Within HSE06 on r2SCAN geometries, an O atom (bonded to 2 Ga and 1 Zn; 3.21 Å from the defect) at interstitial H (charge -1; as a hydroxyl; nearest metals Ga at 2.4 Å, Ga at 2.6 Å, Zn at 2.7 Å, Ga at 2.8 Å and Ga at 2.8 Å) in a-GaZnO (Ga:Zn = 1:1) (remark: such values missed their lab check; a learned potential made the glass; metals trap two of the electrons) is found to have a ¹⁷O QCC (C_Q) of 6.00 MHz.

An O atom (bonded to 3 In and 1 Ga at 1.84 to 2.34 Å) in amorphous In-Ga oxide (In:Ga = 2:1) (defect-free, quenched sample 6) was studied in LAK on r2SCAN geometries (remark: such values missed their lab check; a learned potential made the glass), where its ¹⁷O QCC (C_Q) equals -2.80 MHz.

Within DFT-r2SCAN, an O atom (bonded to 1 In, 1 Ga and 1 Zn; 2.70 Å from the defect) at an O vacancy holding one H (charge +1; as H on metal; the missing O was bonded to 1 In, 2 Ga and 1 Zn; nearest metals Ga at 1.8 Å, In at 2.0 Å, Ga at 2.6 Å, Zn at 3.1 Å and Ga at 3.2 Å) in non-crystalline In–Ga–Zn oxide with [In]:[Ga]:[Zn] = 3:2:1 (remark: such values missed their lab check; a learned potential made the glass) is found to have a ¹⁷O QCC (C_Q) of 5.68 MHz and a quadrupole asymmetry parameter η of 0.64.

An O atom (bonded to 1 In and 2 Ga; 1.79 Å from the defect) at interstitial H (charge -1; as a hydroxyl; nearest metals Ga at 2.4 Å, In at 2.6 Å, Ga at 2.7 Å, Ga at 2.9 Å and Ga at 2.9 Å) in a-InGaO (In:Ga = 1:5) was studied in DFT-r2SCAN (remark: such values missed their lab check; a learned potential made the glass; metals trap two of the electrons, and in HSE06 such forms are almost never as stable as charge +1), where its ¹⁷O QCC (C_Q) equals -3.65 MHz and its quadrupole asymmetry parameter η equals 0.81.

Within DFT-r2SCAN, an O atom (bonded to 4 Zn; 2.77 Å from the defect) at interstitial H (charge -1; as H on metal; nearest metals Zn at 1.6 Å, Zn at 1.7 Å, Zn at 2.8 Å, Zn at 3.1 Å and Zn at 3.2 Å) in a-InZnO (In:Zn = 1:3) (remark: such values missed their lab check; a learned potential made the glass; usually not the lowest form at this charge; includes a lasting rearrangement of the glass) is found to have a ¹⁷O QCC (C_Q) of 1.88 MHz and a quadrupole asymmetry parameter η of 0.19.

Within HSE06 on r2SCAN geometries, an O atom (of a hydroxyl; neighbours In at 2.15 Å (which has 6 O), In at 2.36 Å (6 O), In at 2.47 Å (6 O); H at 0.972 Å; 0.97 Å from the defect) at interstitial H (charge -1; as a hydroxyl; nearest metals In at 2.7 Å, In at 2.9 Å, Ga at 3.1 Å, Ga at 3.2 Å and In at 3.2 Å) in amorphous In-Ga-Zn oxide (In:Ga:Zn = 1:2:1) (remark: such values missed their lab check; a learned potential made the glass; metals trap two of the electrons, and in HSE06 such forms are almost never as stable as charge +1; includes a lasting rearrangement of the glass) is found to have a ¹⁷O QCC (C_Q) of -6.15 MHz and a quadrupole asymmetry parameter η of 0.29.

Within LAK on r2SCAN geometries, an O atom (bonded to 1 In, 1 Ga and 1 Zn; 2.69 Å from the defect) at an O vacancy holding one H (charge -1; as H on metal; the missing O was bonded to 2 In and 1 Zn; nearest metals In at 1.8 Å, In at 1.9 Å, Zn at 2.2 Å, Ga at 2.8 Å and Ga at 3.0 Å) in amorphous InGaZnO4 (remark: such values missed their lab check; a learned potential made the glass; the structure isn't a minimum in HSE06; it may ionize in a larger cell; metals trap two of the electrons, and in HSE06 such forms are almost never as stable as charge +1) is found to have a ¹⁷O QCC (C_Q) of 3.57 MHz.

Within HSE06 on r2SCAN geometries, an O atom (bonded to 2 Ga and 1 Zn; 2.77 Å from the defect) at interstitial H (charge -1; as H on metal; nearest metals Zn at 1.7 Å, Ga at 1.7 Å, Zn at 2.5 Å, Ga at 2.9 Å and Ga at 3.1 Å) in a-GaZnO (Ga:Zn = 5:1) (remark: such values missed their lab check; a learned potential made the glass; usually not the lowest form at this charge) is found to have a ¹⁷O QCC (C_Q) of 5.27 MHz.

An O atom (bonded to 4 In; 3.25 Å from the defect) at interstitial H (charge -1; as H on metal; nearest metals In at 1.7 Å, In at 1.8 Å, In at 2.7 Å, Zn at 3.4 Å and Zn at 3.6 Å) in a-InZnO (In:Zn = 5:1) was studied in LAK on r2SCAN geometries (remark: such values missed their lab check; a learned potential made the glass; usually not the lowest form at this charge), where its ¹⁷O QCC (C_Q) equals -1.62 MHz.

An O atom (bonded to 2 In and 2 Ga; 2.73 Å from the defect) at interstitial H (charge -1; as H on metal; nearest metals Ga at 1.5 Å, Ga at 2.4 Å, Ga at 2.8 Å, Ga at 3.1 Å and Ga at 3.3 Å) in non-crystalline In–Ga–Zn oxide with [In]:[Ga]:[Zn] = 2:3:1 was studied in DFT-r2SCAN (remark: such values missed their lab check; a learned potential made the glass; usually not the lowest form at this charge; includes a lasting rearrangement of the glass), where its ¹⁷O QCC (C_Q) equals 1.61 MHz and its quadrupole asymmetry parameter η equals 0.77.

Within HSE06 on r2SCAN geometries, an O atom (bonded to 1 In and 2 Ga; 2.96 Å from the defect) at an O vacancy holding one H (charge -1; as H on metal; the missing O was bonded to 3 In and 1 Ga; nearest metals Ga at 1.9 Å, In at 2.4 Å, In at 2.6 Å, In at 2.7 Å and In at 3.1 Å) in amorphous In-Ga oxide (In:Ga = 1:1) (remark: such values missed their lab check; a learned potential made the glass; it may ionize in a larger cell; metals trap two of the electrons, and in HSE06 such forms are almost never as stable as charge +1; includes a lasting rearrangement of the glass) is found to have a ¹⁷O QCC (C_Q) of 4.81 MHz.

An O atom (bonded to 1 In, 1 Ga and 2 Zn at 1.82 to 2.26 Å) in amorphous In-Ga-Zn oxide (In:Ga:Zn = 1:1:2) (defect-free, quenched sample 8) was studied in r2SCAN with semicore states (remark: such values missed their lab check; a learned potential made the glass), where its ¹⁷O QCC (C_Q) equals 4.63 MHz.

An O atom (bonded to 3 In and 1 Zn; 3.57 Å from the defect) at an O vacancy (charge 0; the missing O was bonded to 2 In and 1 Ga; nearest metals Ga at 1.6 Å, In at 1.8 Å, In at 2.5 Å, In at 3.3 Å and In at 3.5 Å) in non-crystalline In–Ga–Zn oxide with [In]:[Ga]:[Zn] = 4:1:1 was studied in HSE06 on r2SCAN geometries (remark: such values missed their lab check; a learned potential made the glass), where its ¹⁷O QCC (C_Q) equals 1.13 MHz.

An O atom (bonded to 2 In, 1 Ga and 1 Zn; 3.93 Å from the defect) at an O vacancy (charge +2; the missing O was bonded to 2 In and 1 Zn; nearest metals In at 2.3 Å, Zn at 2.6 Å, Zn at 2.8 Å, In at 2.9 Å and Zn at 3.2 Å) in non-crystalline In–Ga–Zn oxide with [In]:[Ga]:[Zn] = 2:1:2 was studied in LAK on r2SCAN geometries (remark: such values missed their lab check; a learned potential made the glass), where its ¹⁷O QCC (C_Q) equals -1.55 MHz.

An O atom (bonded to 1 Ga and 3 Zn; 3.27 Å from the defect) at an O vacancy holding two H (charge +2; as one H on metal and a hydroxyl; the missing O was bonded to 2 Ga and 1 Zn; nearest metals Ga at 1.9 Å, Ga at 1.9 Å, Ga at 2.9 Å, Zn at 3.0 Å and Zn at 3.3 Å) in a-GaZnO (Ga:Zn = 1:2) was studied in DFT-r2SCAN (remark: such values missed their lab check; a learned potential made the glass), where its ¹⁷O QCC (C_Q) equals 1.52 MHz and its quadrupole asymmetry parameter η equals 0.28.

An O atom (bonded to 1 In and 3 Zn; 3.45 Å from the defect) at interstitial H (charge -1; as a hydroxyl; nearest metals Zn at 2.4 Å, Zn at 2.4 Å, Zn at 2.4 Å, Zn at 2.4 Å and In at 2.5 Å) in a-InZnO (In:Zn = 1:2) was studied in DFT-r2SCAN (remark: such values missed their lab check; a learned potential made the glass; it may ionize in a larger cell; metals trap two of the electrons, and in HSE06 such forms are almost never as stable as charge +1), where its ¹⁷O QCC (C_Q) equals -3.82 MHz and its quadrupole asymmetry parameter η equals 0.63.